Task: estimate the DFT-PBEsol result for FeNi₂O₄ (Fd3̄m).
Answer: electrical resistivity at 300 K 320.0 μΩ cm